First-principles data

crystal & space group & functional & B0 [GPa] \\
\hline
Mn2CoB2 & Cmmm, no. 65 & r2SCAN & 220 \\
Ta5SiSb2 & I4/mcm, no. 140 & r²SCAN+rVV10 & 203 \\
Pd5Au7 & Immm, no. 71 & r2SCAN & 167 \\
Li5Cu(PO4)2 & P21/m & r²SCAN+U & 81 \\
Sc2Ta2C3N & I4/mmm, no. 139 & r2SCAN & 267 \\
Pr2ZnNiO6 & P2_1/c, no. 14 & r2SCAN & 162 \\
MgZrOsSn & F-43m, no. 216 & r2SCAN & 151 \\
BaMg2Cd2Te5 & P-4m2, no. 115 & r2SCAN & 37 \\
K4ZnGa12P10 & I-43m, no. 217 & r2SCAN & 66 \\
Sr2LaBiAlO4 & P4/nmm, no. 129 & r2SCAN & 83 \\
ScGaRh2O6 & R3 & r2SCAN & 216 \\
Mg13Se7S6 & R-3, no. 148 & r2SCAN & 71 \\
GaAlTeO6 & P4_2nm, no. 102 & r2SCAN & 221 \\
Pd9Zn10 & Immm, no. 71 & r2SCAN & 157 \\
CaInSn2 & P4/mmm, no. 123 & r2SCAN & 47 \\
Lu2CrO6 & P4_2/nnm, no. 134 & r2SCAN & 145 \\
Na2Mg2N & R-3m, no. 166 & r2SCAN & 30 \\
SrPtGe & P213 & r2SCAN & 78 \\
HfTaCN & R-3m & r2SCAN & 300 \\
Ac2CuSbSe5 & Pnma, no. 62 & r²SCAN+rVV10 & 58 \\
Cr4AlB4 & Immm, no. 71 & PBEsol & 271 \\
KPdTe & Pnma, no. 62 & PBEsol & 22 \\
HgGe5Si2SbAs & P3m1 & r2SCAN & 31 \\
Er2HfSeS4 & Pnma, no. 62 & r2SCAN & 94 \\
Hf8C3N4 & C2/m & r2SCAN & 246 \\
ScIrAl & Cmcm & r2SCAN & 145 \\
InNb3S6 & P-62m, no. 189 & r2SCAN & 54 \\
double perovskite Ca2FeWO6 & - & r²SCAN+U & 151 \\
Mg12Ti3CO13N & P3m1, no. 156 & r2SCAN & 179 \\
BeAl2GeAs4 & I-42m & r2SCAN & 75 \\
Ir2B & P63/mmc & PBEsol & 337 \\
K2Te2 & Pbam, no. 55 & r²SCAN+rVV10 & 19 \\